| crystal | method | remark | transition-state energy relative to the separately adsorbed reactants [eV] |
|---|---|---|---|
| elementary step HCl* + O* → OH* + Cl* on tetragonal MoSi2(112) with Si termination | r²SCAN+rVV10//rev-vdW-DF2 | the same calculation in rev-vdW-DF2 missed its lab check; the surface itself rearranges; the top lies below the separated reactants or products | -0.08 |